{"compound": "CdZrNi2", "space_group": "P4/mmm", "method": "LDA", "frequency of the lowest Γ-point optical mode (negative values denote imaginary frequencies) [1/cm]": 106.3}
{"compound": "CdSb2", "space_group": "I4_122", "method": "PET-OMat-S (machine-learned potential)", "frequency of the lowest Γ-point optical mode (negative values denote imaginary frequencies) [1/cm]": 26.52}
{"compound": "NaSc2BiO6", "space_group": "R3", "method": "HSE06", "frequency of the lowest Γ-point optical mode (negative values denote imaginary frequencies) [1/cm]": 145.2}
{"compound": "Sr2RuN2", "space_group": "I4/mmm", "method": "LDA", "frequency of the lowest Γ-point optical mode (negative values denote imaginary frequencies) [1/cm]": 113.4}
{"compound": "Zn5NiO6", "space_group": "C2/m", "system": "shear strain of +1.5% between the [100] and [010] directions", "method": "PBEsol", "frequency of the lowest Γ-point optical mode (negative values denote imaginary frequencies) [1/cm]": 133.5}
{"compound": "Ba3LaO4", "space_group": "C2/m", "system": "ε_biax = -3% in the (001) plane", "method": "SevenNet-0 (machine-learned potential)", "frequency of the lowest Γ-point optical mode (negative values denote imaginary frequencies) [1/cm]": 57.46}
{"compound": "CrTiCoSi", "space_group": "F-43m", "system": "at the lattice parameters of CrMnCoSi", "method": "PBEsol", "frequency of the lowest Γ-point optical mode (negative values denote imaginary frequencies) [1/cm]": 283.4}
{"compound": "BaSn2S3", "space_group": "C2/c", "method": "PBEsol", "frequency of the lowest Γ-point optical mode (negative values denote imaginary frequencies) [1/cm]": 33.03, "average high-frequency dielectric constant": 7.527, "directionally averaged lattice thermal conductivity κ_L at room temperature [W m-1 K-1]": 1.067, "mean κ_lat of the monoisotopic crystal at room temperature [W m-1 K-1]": 1.072, "direction-averaged n(0)": 2.743}
{"compound": "Ba3Sb2O8", "space_group": "R-3m", "system": "ε_biax = +2.4% in the (0001) plane", "method": "HSE06", "frequency of the lowest Γ-point optical mode (negative values denote imaginary frequencies) [1/cm]": -53.83}
{"compound": "TaV2SiC4", "space_group": "P3m1", "system": "ε_biax = +2% in the (10-10) plane", "method": "r2SCAN", "frequency of the lowest Γ-point optical mode (negative values denote imaginary frequencies) [1/cm]": 77.49}
{"compound": "3R-copper indium oxide", "method": "PBEsol+D3", "frequency of the lowest Γ-point optical mode (negative values denote imaginary frequencies) [1/cm]": 115.6}
{"compound": "Se2Cl", "space_group": "C2/m", "method": "r²SCAN+D3(BJ)", "frequency of the lowest Γ-point optical mode (negative values denote imaginary frequencies) [1/cm]": -57.60}
{"compound": "InB2AlN4", "space_group": "I-4", "method": "r2SCAN", "frequency of the lowest Γ-point optical mode (negative values denote imaginary frequencies) [1/cm]": 254.4}
{"compound": "CoFeSb", "space_group": "P4/nmm", "method": "PET-OMat-S (machine-learned potential)", "frequency of the lowest Γ-point optical mode (negative values denote imaginary frequencies) [1/cm]": 90.03}
{"compound": "W3Fe5", "space_group": "P4/mmm", "system": "at 1.5 GPa", "method": "MACE-MPA-0 (machine-learned potential)", "frequency of the lowest Γ-point optical mode (negative values denote imaginary frequencies) [1/cm]": 66.09}
{"compound": "ordered Mg0.8Zn0.2Se", "space_group": "R3m", "system": "at 1.5 GPa", "method": "PBEsol", "frequency of the lowest Γ-point optical mode (negative values denote imaginary frequencies) [1/cm]": 29.14, "average high-frequency dielectric constant": 5.240, "direction-averaged n(0)": 2.289, "extraordinary minus ordinary refractive index": -0.039}